Computed values

ordered Sn0.75Si0.25C in P-43m, #215 was studied in PET-OMAD-S (machine-learned potential), where its shear modulus (Hill average) equals 88.03 GPa, its Young's modulus (Hill average) equals 220.3 GPa, its elastic constant C11 equals 227.1 GPa, its elastic constant C12 equals 107.9 GPa, its elastic constant C44 equals 114.3 GPa and its Poisson's ratio (Hill average) equals 0.251.
SnGeSiN4 in P2_1/m, #11 (-3% biaxial strain in the (001) plane, other dimensions held) was studied in HSE06@PBE, where its computed smallest direct gap equals 3.708 eV.
Within r2SCAN+D3(BJ), ordered Hf0.5Ti0.5S2 in P-3m1, #164 (+1% biaxial strain in the (0001) plane) is found to have a volume of 21.0 Å³ per atom.
Mo2WCr3N6 in Cm, #8 was studied in SevenNet-l3i5 (machine-learned potential) (remark: without LO-TO splitting), where its top optical phonon equals 660 cm⁻¹.
When unstrained LiTaO3 (R3c) is measured, a = 5.154, c = 13.781 Å (298 K, melt Ta/Li ratio 0.95) and the density is 7450 kg/m³ (single crystal, trigonal 3m). Within PBEsol, ferroelectric lithium tantalate (+0.75% biaxial strain in the (0001) plane) is found to have a lattice constant a of 5.183 Å, a lattice constant c of 13.72 Å, a density of 7.365 g/cm³, a mean distance to the nearest neighbour of 1.952 Å, a shortest distance from Ta to its first shell of neighbours of 1.925 Å and a longest distance from Ta to its first shell of neighbours of 2.058 Å.
Within PBEsol, Co3PtPd2O6 in C2/m, #12 (-0.75% biaxial strain in the (010) plane) is found to have a lattice constant a of 11.80 Å, a lattice constant b of 2.828 Å, a lattice constant c of 8.711 Å, a density of 9.417 g/cm³, a mean distance to the nearest neighbour of 1.900 Å and a shortest distance from Co to its first shell of neighbours of 1.873 Å.
rock-salt ScSb in Fm-3m was studied in revTPSS, where its density of states within about 0.2 eV of the Fermi level equals 0.177 states/eV per atom, its mean Fermi velocity equals 6.967 10⁵ m/s, its shear modulus (Hill average) equals 38.41 GPa, its Young's modulus (Hill average) equals 97.45 GPa, its elastic constant C11 equals 171.0 GPa and its elastic constant C12 equals 19.73 GPa.
ZrWTe8 in P422 was studied in PET-MAD-S 1.6 (machine-learned potential), where its energy of formation equals -0.32 eV per atom.
Within PBEsol, NiPt3Ge2Si2 in Pm, #6 (+1.5% biaxial strain in the (001) plane) is found to have a volume of 15.0 Å³ per atom.
In the lab, unstrained MoSe2 (2H, P63/mmc) shows a density of 6.98 g/cm³. In the lab, unstrained MoSe2 (3R, R3m) shows a = 3.292, c = 19.392 Å. Within PBE+D3(BJ), 3R-MoSe2 in R3m (-1.5% biaxial strain in the (0001) plane) is found to have a lattice constant a of 3.234 Å, a lattice constant c of 19.16 Å, a density of 7.286 g/cm³, a mean distance to the nearest neighbour of 2.519 Å, a shortest distance from Se to its first shell of neighbours of 2.518 Å and a longest distance from Se to its first shell of neighbours of 2.520 Å.
magnesium germanium nitride (MgGeN2) in P3m1, #156 was studied in PBE, where its elastic constant C44 equals 55.39 GPa.
Within PBEsol, ZnMg2O3 in Immm, #71 (-1.6% biaxial strain in the (010) plane) is found to have a static permittivity of 13.4.
L12 Pt3Ti in Pm-3m, #221 was studied in PBE (remark: doubtful: the k-mesh, or the interpolation on it, may be too coarse), where its density of states within about 0.2 eV of the Fermi level equals 0.332 states/eV per atom.
MnLiC2O6 in R-3, #148 was studied in PBE+U, where its energy of formation equals -1.97 eV per atom.
When unstrained FeB (Pnma) is measured, the saturation moment per atom is 0.56 μB (extrapolated to 0 K). B27 iron monoboride (+0.8% biaxial strain in the (001) plane) was studied in LDA, where its net moment equals 0.54 μB per atom.
CdZnSSe in P3m1 (+1.5% biaxial strain in the (11-20) plane) was studied in GLLB-SC, where its mean electron mass equals 0.14 electron masses.
Within PBE, LaBiSc2O6 in P3m1 (at 5 GPa) is found to have a hole mass (harmonic mean over directions) of 1.704 m_e.
Within rigid-ion Morse (force field), ordered Sr0.5Ca0.5TiO3 in P4mm, #99 (remark: doubtful) is found to have a volume of 11.7 Å³ per atom.
Within PBEsol, NaLiGa2Se4 in C2221 (+1% uniaxial strain along [010]) is found to have a hole mass (harmonic mean over directions) of 0.728 m_e, an energy relative to the unstrained cell of 0.145 meV/atom and a uniaxial stress, positive in tension of 0.184 GPa.
ordered YSc1.5In0.5N3 in Cm, #8 (-2.4% biaxial strain in the (001) plane) was studied in PBE, where its volume equals 12.4 Å³ per atom.
In2GaAlO6 in Cm (-2% biaxial strain in the (001) plane) was studied in PBEsol, where its energy relative to the unstrained cell equals 6.945 meV/atom and its mean in-plane stress, positive in tension equals -4.472 GPa.
Within PBE+U, Ti3CoNa2O8 in R3, #146 is found to have a lattice constant a of 6.050 Å and a lattice constant c of 16.82 Å.
Within PET-MAD-S 1.6 (machine-learned potential), VGeSi in I4mm, #107 is found to have a shear modulus (Hill average) of 127.9 GPa, a Young's modulus (Hill average) of 301.4 GPa, an elastic constant C11 of 236.8 GPa, an elastic constant C12 of 119.5 GPa, an elastic constant C13 of 88.36 GPa and an elastic constant C33 of 347.6 GPa.
Within PBE, Mn2CuAgSb2 in P-4m2, #115 (+0.75% biaxial strain in the (001) plane) is found to have a density of states within about 0.2 eV of the Fermi level of 0.475 states/eV per atom and a largest spin moment on one atom of 3.882 μB.